When the reaction O-SiCl3* + H2O + pyridine → O-SiCl2(OH)* + pyridine·HCl (co-reactant's ligand exchange; following O-H* + SiCl4 → O-SiCl3* + HCl; the grafted Si is bonded to one O of the surface) on α-cristobalite SiO₂(101) slab with 4.9 single Si–OH groups per square nanometer of surface (computational cell spanning 1.63 nm^2) is calculated with r2SCAN+rVV10 (remark: the saddle covers only a later part of the step; so low a frequency is only rough), the lower bound on the transition state's imaginary frequency is 109 cm-1. When the etch step *GaF + F2(g) → *GaF-F + F (on 1 As), where F is shared with Ga (F2 splitting its F-F bond; once the site has reacted with 1 F2) on bare GaAs(110) (1.35 nm² cell) is calculated with r2SCAN+rVV10 (remark: the molecule first splits at other atoms; the saddle covers only a later part of the step; so low a frequency is only rough), the lower bound on the transition state's imaginary frequency is 94 cm-1. When the etch step HCl(g) → Cl (on 1 W) + H (on 1 O) (HCl splitting its H-Cl bond, starting over W and O) on pristine monoclinic WO₃(001) (in-plane supercell area: 1.08 nm2) is calculated with r2SCAN+rVV10, the lower bound on the transition state's imaginary frequency is 254 cm-1. We ran r2SCAN+rVV10 on the etch step (*Ge)(*GeH)(*Si)Si(OH) + H2O(g) + H2O(g) → (*Ge)(*Si)Si(OH)2 + *GeH2 + H2O(g) (H2O breaking the Si-Ge dimer bond, with a second H2O as the proton's relay) on (2×1)-reconstructed Si₀.₅Ge₀.₅(100) surface with each dimer atom terminated by one hydrogen atom (Si site with initial bond lengths Si–O 1.66 Å, Si–Si 2.36 Å, Si–Ge 2.40 and 2.46 Å, cleavage of the 2.46 Å bond, 1.22 nm² surface cell) (remark: one random arrangement of the alloy; the saddle may be that of another motion; so low a frequency is only rough) and found that its lower bound on the transition state's imaginary frequency is 127 cm-1. We ran r2SCAN+rVV10 on the reaction Sn(NMe2)4 → Sn(NMe2)3* + NMe2* (dissociative adsorption) on clean m-ZrO₂(-111) (computational cell spanning 1.33 nm^2) (remark: so low a frequency is only rough) and found that its lower bound on the transition state's imaginary frequency is 30 cm-1. When the reaction O-H* + SiCl4 → O-SiCl3* + HCl (first ligand exchange) on In₂O₃(111) (bixbyite, hydroxylated, 3.4 bridging OH per nm²) (computational cell spanning 1.78 nm^2) is calculated with r2SCAN+rVV10 (remark: the saddle covers only a later part of the step; so low a frequency is only rough), the lower bound on the transition state's imaginary frequency is 85 cm-1. We ran r2SCAN+rVV10 on the reaction O-SnMe3* + H2O → O-SnMe2(OH)* + CH4 (co-reactant's ligand exchange; following O-H* + SnMe4 → O-SnMe3* + CH4; the grafted Sn is bonded to one O of the surface) on hydroxylated wurtzite ZnO(0001) surface with a bridging OH density of 5.6 nm⁻² (1.08 nm² simulation cell) (remark: the polar slab has an unscreened field; the saddle covers only a later part of the step) and found that its lower bound on the transition state's imaginary frequency is 1092 cm-1. We ran r2SCAN+rVV10 on the reaction B(CH3)3(g) → B(CH3)2* + CH3* (dissociative adsorption) at the two atoms of one dimer (bare Si and bare Si) on otherwise Cl-covered Si(001)-2×1 (2.36 nm² cell) (remark: so low a frequency is only rough) and found that its lower bound on the transition state's imaginary frequency is 48 cm-1. When the etch step (*Ge)(*GeH)2GeCl + HCl(g) → (*GeH)2GeCl2 + *GeH (HCl breaking the Ge-Ge back bond) on Ge(110), with one H on each top Ge atom (1.36 nm² cell) is calculated with r2SCAN+rVV10 (remark: so low a frequency is only rough), the lower bound on the transition state's imaginary frequency is 184 cm-1. We ran r2SCAN+rVV10 on the etch step *InBr2 + HBr(g) → *InBr2-Br + H (on 1 Br) (HBr splitting its H-Br bond; once the site has reacted with 2 HBr) on bare InAs(110) slab (lateral cell size: 1.57 nm²) (remark: the reference surface relaxed to a lower form; the saddle covers only a later part of the step; the site starts with other ligands than the equation's; so low a frequency is only rough) and found that its lower bound on the transition state's imaginary frequency is 49 cm-1.